Computed values

Within LDA+SOC, Nb₅Ru [P4/mmm, no. 123] (remark: doubtful: it includes the strain energy of another functional's geometry) is found to have a ΔH_f of -0.1 eV atom⁻¹.

CdHgZn2Te4 [P-4m2] was studied in DFT-PBEsol, where its ΔH_f equals -0.3 eV atom⁻¹.

Within TM, ZrGaSi₂ [I4/mmm, no. 139] is found to have a ΔH_f of -0.4 eV atom⁻¹.

Within TM, Sc₆Ga₂O [Fm-3m, no. 225] (remark: doubtful: it includes the strain energy of another functional's geometry) is found to have a ΔH_f of -1.0 eV atom⁻¹.

Within DFT-PBEsol, LaZnCu4 [F-43m] is found to have a ΔH_f of -0.1 eV atom⁻¹.

Within DFT-PBEsol, LaY₂In [P4/mmm, no. 123] is found to have a ΔH_f of -0.3 eV atom⁻¹.

TiTa₂C₂ [Immm, no. 71] was studied in BEEF-vdW, where its ΔH_f equals -0.7 eV atom⁻¹.

ZrAu₄Ag [C2/m, no. 12] was studied in optB88-vdW (remark: doubtful: it includes the strain energy of another functional's geometry), where its ΔH_f equals -0.3 eV atom⁻¹.

Ir₆Cd₃AlGa₂ [Cmmm, no. 65] was studied in DFT-r2SCAN, where its ΔH_f equals -0.3 eV atom⁻¹.

Cs₂K₂OIBr [I4mm, no. 107] was studied in DFT-r2SCAN, where its ΔH_f equals -1.7 eV atom⁻¹.

Within DFT-HSE06, Ca4Au4AsP3 [Fmm2] is found to have a ΔH_f of -0.9 eV atom⁻¹.

Within SOGGA, LuRuIrGa2 [I-4m2] is found to have a ΔH_f of -0.5 eV atom⁻¹.

Within DFT-r2SCAN, LaCuAl₆ [P4/mmm, no. 123] is found to have a ΔH_f of -0.3 eV atom⁻¹.

Within BEEF-vdW, TaNiB [Cmcm, no. 63] (remark: doubtful: it includes the strain energy of another functional's geometry) is found to have a ΔH_f of -0.6 eV atom⁻¹.

Within DFT-r2SCAN, MgZrRhZn [F-43m, no. 216] is found to have a ΔH_f of -0.5 eV atom⁻¹.

Ti₃Mo₂WB₆ [C2, no. 5] was studied in DFT-HSE06, where its ΔH_f equals -0.9 eV atom⁻¹.

Sb₂STeSe [P2/m, no. 10] was studied in DFT-r2SCAN (remark: doubtful: it includes the strain energy of another functional's geometry), where its ΔH_f equals -0.2 eV atom⁻¹.

Within DFT (LDA), LaRh₂B₂N [I4/mmm, no. 139] (remark: doubtful: it includes the strain energy of another functional's geometry) is found to have a ΔH_f of -1.1 eV atom⁻¹.

KGaS₂ [I4/mcm, no. 140] was studied in MS-PBEl (remark: doubtful: it includes the strain energy of another functional's geometry), where its ΔH_f equals -1.0 eV atom⁻¹.

SrLaAg₂Ga₂ [P-3m1, no. 164] was studied in DFT-HSE06 (remark: doubtful: it relaxed to a cell whose proportions differ from the given one's by over 8%), where its ΔH_f equals -0.4 eV atom⁻¹.

Within SevenNet-l3i5 (machine-learned potential), SrLaAg₂Sn₂ [P-3m1, no. 164] is found to have a ΔH_f of -0.6 eV atom⁻¹.

Y₂LiSn [P4/mmm, no. 123] was studied in PET-OMAD-S (machine-learned potential), where its ΔH_f equals -0.5 eV atom⁻¹.

CuInSb [Fmmm, no. 69] was studied in DFT-r2SCAN, where its ΔH_f equals 0.1 eV atom⁻¹.

Within DFT-r2SCAN, CuHg₂AlSeS₃ [Cm, no. 8] is found to have a ΔH_f of -0.6 eV atom⁻¹.